DFT results

At the MS-PBEl level, K₄Pt₂TeSe₃ in Cm, No. 8 shows an E_mix (ref. K₂PtTe₂ and K₂PtSe₂, both Immm) of 10.38 meV atom⁻¹. At the HSE06 level, K₄Pt₂Te₃Se in Cm, No. 8 shows an E_mix (ref. K₂PtTe₂ and K₂PtSe₂, both Immm) of 10.33 meV atom⁻¹.